The (100) facet of Al$_{2}$MnRh (space group #139) was studied in PBEsol, where its work function equals 4.80 eV.
Within r²SCAN, the (110) facet of rutile molybdenum(IV) oxide (space group #136) is found to have a work function of 5.36 eV. Experiment gives MoO2 (P21/c) a work function of 5.9 eV (photoemission spectroscopy).
Within r²SCAN, the (101) facet of AsNbPV (space group #11) is found to have a work function of 4.38 eV.
Within r²SCAN, the (101) surface of orthorhombic NiGe (space group Pnma) (no spin) is found to have a work function of 4.94 eV.
The (331) facet of Co$_{3}$Mn (space group #225) was studied in r²SCAN, where its work function equals 4.45 eV.
Within r²SCAN, the (20-21) surface of ZrNb2N2 (space group P63/mmc) is found to have a work function of 3.67 eV.
The (100) facet of Fe$_{5}$PbY$_{12}$ (space group #71) was studied in LDA, where its work function equals 3.02 eV.
The (114) facet of Ga$_{2}$Mn$_{2}$Pa (space group #139) was studied in r²SCAN, where its work function equals 3.82 eV.
The (2$\bar{1}$$\bar{1}$6) facet of Cr$_{2}$MnTe$_{6}$V (space group #148) was studied in r²SCAN, where its work function equals 5.12 eV.
The (0001) facet of SbAs (antimony arsenide) (space group #166) was studied in r²SCAN+rVV10, where its work function equals 4.09 eV.
The (210) surface of Nb3Pd (space group Pm-3n) was studied in r²SCAN, where its work function equals 4.04 eV.
The (130) facet of GeN$_{2}$Ti$_{4}$ (space group #63) was studied in r²SCAN, where its work function equals 3.79 eV.
Within r²SCAN+rVV10, the (100) facet of TiW (space group #227) is found to have a work function of 3.82 eV.
Within r²SCAN, the (01$\bar{1}$2) facet of La$_{2}$Pd$_{17}$ (space group #166) is found to have a work function of 4.63 eV.
Within r²SCAN, the (101) facet of As$_{2}$NbTi (space group #11) is found to have a work function of 4.48 eV.
The (11$\bar{2}$2) facet of AlCu$_{3}$Ti$_{2}$ (space group #194) was studied in r²SCAN, where its work function equals 4.16 eV.